fcc Rh Σ3(112)[1-10] symmetrical tilt grain boundary with F solute, solute concentration at the boundary of 1 atom/0.71 nm² / RPBE (remark: only its sign in r2SCAN was checked against measurements) / Rice-Wang change in the work of separation per solute atom (negative if embrittling) (solute at its most stable site on either fracture surface) -3.23 eV
Zn solute at the (20-21)[1-210] symmetrical tilt grain boundary in hcp Ru, solute concentration at the boundary of 1 atom/0.72 nm² / RPBE (remark: only its sign in r2SCAN was checked against measurements) / Rice-Wang change in the work of separation per solute atom (negative if embrittling) (solute at its most stable site on either fracture surface) -0.80 eV
O at the coincidence interface of Cu(001) with TiN(001), one solute atom per 0.83 nm², matched at 13:9 surface cells, rotated by 33.7°, TiN strained by 1.5% and 1.5% / DFT (PBEsol) (remark: the same calculation in r2SCAN missed its lab check; an idealized interface, with no sites tried inside the TiN) / Rice-Wang change in the work of separation per solute atom (negative if embrittling) (solute on the TiN fracture surface) -1.73 eV
O at the coincidence interface of Cu(111) with O-terminated α-quartz SiO2(0001), one impurity atom per 0.66 nm², near-coincidence match of 4:1 surface cells, in-plane rotation 0°, misfit accommodated by straining SiO₂ 2.8% and 2.8% / DFT (PBEsol) (remark: the same calculation in r2SCAN missed its lab check; an idealized interface, with no sites tried inside the SiO2; the conductor would break within itself first; the bare oxygen-rich face may have a lower form) / Rice-Wang change in the work of separation per solute atom (negative if embrittling) (solute on the Cu fracture surface) -1.31 eV
aluminum at the Σ17 (410)[001] symmetric tilt boundary in face-centered cubic copper, solute concentration at the boundary of 1 atom/0.79 nm² / DFT (PBEsol) (remark: only its sign in r2SCAN was checked against measurements) / Rice-Wang change in the work of separation per solute atom (negative if embrittling) (solute left where the cleavage finds it) 0.13 eV
interstitial O at the metastable form of the coincidence interface of Si-terminated NiSi2(111) with N-terminated TiN(111), one solute atom per 0.88 nm², matched at 7:12 surface cells, rotated by 10.9°, TiN strained by -2.8% and -2.8% / RPBE (remark: the same calculation in r2SCAN missed its lab check; an idealized interface, with no sites tried inside the TiN; the clean interface may be only metastable; a lower, rearranged form isn't counted; the fracture surfaces are metastable; a lower, rearranged form on a fracture surface isn't counted; the conductor would break within itself first) / Rice-Wang change in the work of separation per solute atom (negative if embrittling) (solute on the NiSi2 fracture surface) -0.61 eV
interstitial N at the coincidence interface of B20 CoSi(001) with TiN(001), one impurity atom per 0.77 nm², near-coincidence match of 4:9 surface cells, in-plane rotation 0°, misfit accommodated by straining TiN -2.4% and -2.4% / DFT (PBEsol) (remark: the same calculation in r2SCAN missed its lab check; an idealized interface, with no sites tried inside the TiN; the interface was relaxed in a higher electronic state) / Rice-Wang change in the work of separation per solute atom (negative if embrittling) (solute on the TiN fracture surface) 1.51 eV
F at the Mo(110)/TiN(111) coincidence interface with Ti-terminated TiN, one impurity atom per 0.98 nm², near-coincidence match of 14:13 surface cells, in-plane rotation 0.8°, misfit accommodated by straining TiN 0.2% and -2.7% / DFT (r2SCAN) (remark: this method missed its lab check; an idealized interface, with no sites tried inside the TiN) / Rice-Wang change in the work of separation per solute atom (negative if embrittling) (solute on the Mo fracture surface) -2.25 eV / change in the work of separation per area (solute on the Mo fracture surface) -0.37 J/m²
N solute atom in the [001]-tilt Σ5 (210) symmetric grain boundary of bcc Mo, solute concentration at the boundary of 1 atom/0.89 nm² / RPBE (remark: only its sign in r2SCAN was checked against measurements) / Rice-Wang change in the work of separation per solute atom (negative if embrittling) (solute left where the cleavage finds it) -0.45 eV
P substituting for Al at the metastable form of the coincidence interface of RuAl(110) with O-terminated α-quartz SiO2(0001), one impurity atom per 1.26 nm², near-coincidence match of 10:6 surface cells, in-plane rotation 0°, misfit accommodated by straining SiO₂ 1.1% and -1% / DFT (r2SCAN) (remark: this method missed its lab check; an idealized interface, with no sites tried inside the SiO2; the partner has distorted; the clean interface may be only metastable; may not be fully relaxed; the host has moments that may be an artifact; the interface was relaxed in a higher electronic state; the conductor would break within itself first; the fracture surfaces are metastable; the bare oxygen-rich face may have a lower form) / Rice-Wang change in the work of separation per solute atom (negative if embrittling) (solute on the RuAl fracture surface) -0.35 eV / change in the work of separation per area (solute on the RuAl fracture surface) -0.04 J/m²
interstitial O at the Si-terminated NiSi₂(111)/Ta-terminated WC-type TaN(0001) coincidence interface, one impurity atom per 0.88 nm², near-coincidence match of 7:12 surface cells, in-plane rotation 10.9°, misfit accommodated by straining TaN -1% and -1% / RPBE (remark: the same calculation in r2SCAN missed its lab check; an idealized interface, with no sites tried inside the TaN; the conductor would break within itself first) / Rice-Wang change in the work of separation per solute atom (negative if embrittling) (solute on the NiSi2 fracture surface) 0.49 eV
Ir(Ta) Σ11 (113)/[1-10] symmetric tilt grain boundary, fcc Ir host with Ta at the boundary, solute concentration at the boundary of 1 atom/0.86 nm² / DFT (r2SCAN) (remark: only its sign was checked against measurements) / Rice-Wang change in the work of separation per solute atom (negative if embrittling) (solute left where the cleavage finds it) 0.70 eV / change in the work of separation per area (solute left where the cleavage finds it) 0.13 J/m²
V at the coincidence interface of Cu(111) with β-Si3N4(0001), one solute atom per 0.50 nm², matched at 9:1 surface cells, rotated by 0°, Si3N4 strained by -0.3% and -0.3% / DFT (PBEsol) (remark: the same calculation in r2SCAN missed its lab check; an idealized interface, with no sites tried inside the Si3N4; the fracture surfaces are metastable; the conductor would break within itself first) / Rice-Wang change in the work of separation per solute atom (negative if embrittling) (solute on the Cu fracture surface) 0.76 eV
Ti substituting for Al at the Σ3 (111)[1-10] symmetric tilt grain boundary in CsCl-type NiAl, one solute atom per 0.57 nm² / DFT (PBEsol) (remark: not checked against measurements) / Rice-Wang change in the work of separation per solute atom (negative if embrittling) (solute at its most stable site on either fracture surface) -0.05 eV
Cl substituting for Co at the Σ9 (221)[1-10] symmetric tilt grain boundary in fluorite CoSi2, solute concentration at the boundary of 1 atom/1.27 nm² / RPBE (remark: not checked against measurements) / Rice-Wang change in the work of separation per solute atom (negative if embrittling) (solute at its most stable site on either fracture surface) -3.93 eV
(101) twin boundary in MnP-type NiSi with interstitial F, solute concentration at the boundary of 1 atom/1.01 nm² / DFT (PBEsol) (remark: not checked against measurements; the fracture surfaces are metastable) / Rice-Wang change in the work of separation per solute atom (negative if embrittling) (solute left where the cleavage finds it) -2.71 eV
P replacing Al at the coincidence interface of NiAl(110) with O-terminated α-quartz SiO₂(0001), one impurity atom per 1.74 nm², near-coincidence match of 15:8 surface cells, in-plane rotation 30°, misfit accommodated by straining SiO₂ 2.9% and 0.8% / DFT (PBEsol) (remark: the same calculation in r2SCAN missed its lab check; an idealized interface, with no sites tried inside the SiO2; the partner has distorted; the conductor would break within itself first; the fracture surfaces are metastable; the bare oxygen-rich face may have a lower form) / Rice-Wang change in the work of separation per solute atom (negative if embrittling) (solute on the NiAl fracture surface) -0.88 eV
B incorporated on the Si sublattice where Si-terminated CoSi₂(111) meets N-terminated WC-type TaN(0001) in a coincidence lattice, one impurity atom per 0.86 nm², near-coincidence match of 7:12 surface cells, in-plane rotation 10.9°, misfit accommodated by straining TaN -2.2% and -2.2% / RPBE (remark: the same calculation in r2SCAN missed its lab check; an idealized interface, with no sites tried inside the TaN; a lower structure may exist; the clean interface may be only metastable; the conductor would break within itself first; the fracture surfaces are metastable) / Rice-Wang change in the work of separation per solute atom (negative if embrittling) (solute on the CoSi2 fracture surface) 0.41 eV
RhAl (CsCl prototype), Σ3 (111)[1-10] symmetric tilt grain boundary, Mn on Rh site, solute concentration at the boundary of 1 atom/0.61 nm² / RPBE (remark: not checked against measurements; the fracture surfaces are metastable) / Rice-Wang change in the work of separation per solute atom (negative if embrittling) (solute at its most stable site on either fracture surface) -0.89 eV
substitutional Cl on Ti sites at the (131) twin boundary of C54-TiSi₂, solute coverage of one atom per 0.73 nm², a < b < c setting / RPBE (remark: not checked against measurements; a lower, rearranged form isn't counted) / Rice-Wang change in the work of separation per solute atom (negative if embrittling) (solute left where the cleavage finds it) -4.11 eV
RuAl (CsCl prototype), Σ3 (112)[1-10] symmetric tilt grain boundary, Ag on Al site, solute concentration at the boundary of 1 atom/0.87 nm² / RPBE (remark: not checked against measurements; a lower, rearranged form isn't counted) / Rice-Wang change in the work of separation per solute atom (negative if embrittling) (solute at its most stable site on either fracture surface) -1.06 eV
Ge at the Cu(111)/Ru(0001) coincidence interface, one impurity atom per 0.72 nm², near-coincidence match of 13:12 surface cells, in-plane rotation 16.1°, misfit accommodated by straining the ruthenium -2.7% and -2.7% / RPBE (remark: the same calculation in r2SCAN missed its lab check; an idealized interface, with no sites tried inside the Ru; the conductor would break within itself first) / Rice-Wang change in the work of separation per solute atom (negative if embrittling) (solute on the Cu fracture surface) -0.19 eV
Cl substituting for Al at the coincidence interface of Al-terminated θ-CuAl2(001) with TiN(001), one solute atom per 0.72 nm², matched at 1:4 surface cells, rotated by 0°, TiN strained by 0.3% and 0.3% / RPBE (remark: the same calculation in r2SCAN missed its lab check; an idealized interface, with no sites tried inside the TiN) / Rice-Wang change in the work of separation per solute atom (negative if embrittling) (solute on the TiN fracture surface) -1.97 eV
interstitial B at the (211) twin boundary in θ-CuAl2, solute concentration at the boundary of 1 atom/0.74 nm² / DFT (r2SCAN) (remark: not checked against measurements) / Rice-Wang change in the work of separation per solute atom (negative if embrittling) (solute at its most stable site on either fracture surface) 0.25 eV / change in the work of separation per area (solute at its most stable site on either fracture surface) 0.05 J/m² / free-surface segregation energy from an interstitial site in bulk CuAl2 (negative if bound) (solute at its most stable site on either fracture surface) -0.37 eV
S_Al substitutional defect in the Σ11(113)[1-10] STGB of AuCu3-type Al₃Sc, solute concentration at the boundary of 1 atom/1.11 nm² / DFT (r2SCAN) (remark: not checked against measurements) / Rice-Wang change in the work of separation per solute atom (negative if embrittling) (solute left where the cleavage finds it) -1.15 eV / change in the work of separation per area (solute left where the cleavage finds it) -0.17 J/m² / free-surface segregation energy from a substitutional site in bulk Al3Sc (negative if bound) (solute left where the cleavage finds it) -2.16 eV
Cl substituting for Mo at the coincidence interface of tetragonal MoSi2(110) with bcc Ta(110), one impurity atom per 1.06 nm², near-coincidence match of 3:7 surface cells, in-plane rotation 24.7°, misfit accommodated by straining the tantalum 1.4% and -3.1% / RPBE (remark: the same calculation in r2SCAN missed its lab check; an idealized interface, with no sites tried inside the Ta; a lower, rearranged form isn't counted; the conductor would break within itself first) / Rice-Wang change in the work of separation per solute atom (negative if embrittling) (solute on the MoSi2 fracture surface) -3.88 eV
Al at the Ir/TiN coincidence phase boundary with (111) planes facing each other and N-terminated TiN, one impurity atom per 1.02 nm², near-coincidence match of 16:13 surface cells, in-plane rotation 13.9°, misfit accommodated by straining TiN 0.8% and 0.8% / RPBE (remark: the same calculation in r2SCAN missed its lab check; an idealized interface, with no sites tried inside the TiN) / Rice-Wang change in the work of separation per solute atom (negative if embrittling) (solute on the TiN fracture surface) 0.77 eV
interfacial Cu at coincident Ru(0001)/3C-SiC(111) (Si-terminated), one impurity atom per 0.76 nm², near-coincidence match of 4:3 surface cells, in-plane rotation 30°, misfit accommodated by straining SiC 1.4% and 1.4% / DFT (PBEsol) (remark: the same calculation in r2SCAN missed its lab check; an idealized interface, with no sites tried inside the SiC) / Rice-Wang change in the work of separation per solute atom (negative if embrittling) (solute on the Ru fracture surface) -0.18 eV
molybdenum at the coincidence interface joining Ru(0001) to a graphene bilayer, interfacial area of 0.82 nm² per solute, 13:16 surface-cell matching, rotated 13.9°, strains of -1% and -1% applied to the graphene / r2SCAN+rVV10 (remark: the same calculation in r2SCAN missed its lab check; an idealized interface, with no sites tried inside the graphene) / Rice-Wang change in the work of separation per solute atom (negative if embrittling) (solute on the graphene fracture surface) 7.07 eV / change in the work of separation per area (solute on the graphene fracture surface) 1.38 J/m²
S atom occupying an interfacial Si site in the NiSi₂(111)/3C-SiC(111) coincidence structure (both slabs Si-terminated), one impurity atom per 1.13 nm², near-coincidence match of 9:13 surface cells, in-plane rotation 13.9°, misfit accommodated by straining SiC 2.9% and 2.9% / DFT (PBEsol) (remark: the same calculation in r2SCAN missed its lab check; an idealized interface, with no sites tried inside the SiC; the conductor would break within itself first; includes a transfer of charge that parted faces wouldn't have) / Rice-Wang change in the work of separation per solute atom (negative if embrittling) (solute on the SiC fracture surface) -2.13 eV
B at the Ir(111)/TaN(0001) coincidence interface with Ta-terminated WC-type TaN, one impurity atom per 1.02 nm², near-coincidence match of 16:13 surface cells, in-plane rotation 13.9°, misfit accommodated by straining TaN 2.7% and 2.7% / DFT (PBEsol) (remark: the same calculation in r2SCAN missed its lab check; an idealized interface, with no sites tried inside the TaN; the conductor would break within itself first) / Rice-Wang change in the work of separation per solute atom (negative if embrittling) (solute on the Ir fracture surface) -0.26 eV
interfacial oxygen interstitial in coincidence-matched Al₃Sc(111)/TiN(111) with the TiN slab terminated by Ti, one impurity atom per 0.87 nm², near-coincidence match of 1:4 surface cells, in-plane rotation 0°, misfit accommodated by straining TiN -3.4% and -3.4% / DFT (r2SCAN) (remark: this method missed its lab check; an idealized interface, with no sites tried inside the TiN; the conductor would break within itself first) / Rice-Wang change in the work of separation per solute atom (negative if embrittling) (solute on the TiN fracture surface) -1.95 eV / change in the work of separation per area (solute on the TiN fracture surface) -0.36 J/m²